Simulation summary

ScLa₅Sb₆ (#12) | DFT-HSE06 | calculated energy gap 0.00 eV
ordered Cs₀.₅Rb₁.₅PI₅ (#25) | PET-MAD-S 1.6 (machine-learned potential) | formation energy per atom -1.05 eV/atom
Y₂In₂B₃N₇ (#44) | DFT-PBEsol | volume 11.1 Å3/atom
SrLa2Ni3Ag3 (P-62m) | DFT-PBEsol | volume 21.5 Å3/atom
Al₆Ir₅ (#71) | DFT-PBEsol (remark: without LO-TO splitting) | highest Γ-point phonon frequency 397 cm⁻¹
Al₃Se₂S (#156), pressurized to 3 GPa | DFT (LDA) | calculated smallest valence-to-conduction band gap at the same k-point 2.096 eV
MnAlSbS (R3m) | PET-OMat-S (machine-learned potential) (remark: not the ground state) | bulk modulus 48 GPa
NbS₂ (#166), +3% uniaxial deformation along [1-100] | r2SCAN+D3(BJ) | DOS within ~0.2 eV of E_F 0.622 states/eV per atom | average electron speed at the Fermi level 4.375 10⁵ m/s | energy difference ΔE with respect to the unstrained lattice 7.625 meV per atom | uniaxial tensile stress (negative in compression) 4.118 GPa
LiCoN (Pmn21), +1.5% biaxial strain in the (010) plane | MACE-MPA-0 (machine-learned potential) | energy difference ΔE with respect to the unstrained lattice 1.449 meV per atom | average in-plane stress (tensile positive) 1.587 GPa
AlPtSr₂ (#160) | DFT-r2SCAN | mass density 4.840 g/cm³ | mean nearest-neighbor separation 2.910 Å | cell length a 4.342 Å | lattice constant c 25.05 Å | average Pt-site bond length (3 nearest neighbors) 2.507 Å
Bi₄Pt₄Ti₃ (#121), (100) biaxial strain, ε = -2% | PET-OMAD-S (machine-learned potential) | energy difference ΔE with respect to the unstrained lattice 7.001 meV per atom | average in-plane stress (tensile positive) -2.460 GPa
Zn₃Cd₃S₂Se₄ (#6), (001) biaxial strain, ε = -0.8% | Stillinger-Weber (force field) | energy difference ΔE with respect to the unstrained lattice 1.315 meV per atom | average in-plane stress (tensile positive) -1.090 GPa
AlCu₄ (#198), (110) biaxial strain, ε = -2% | PET-OMAD-S (machine-learned potential) | volume 11.8 Å3/atom
stibivanite (Sb₂VO₅) (#15), ferromagnetic (001) sheets with alternating magnetization | mTASK | net magnetization 0.00 Bohr magnetons per atom
ScYN₂ (#5) | SCAN | calculated smallest valence-to-conduction band gap at the same k-point 1.003 eV
ZrSi₃ (#221) | DFT-PBEsol | θ_D from the mean sound velocity 425.1 K | elastic modulus C11 168.9 GPa | elastic modulus C12 98.03 GPa | elastic modulus C13 106.2 GPa | elastic modulus C33 147.2 GPa | elastic modulus C44 62.16 GPa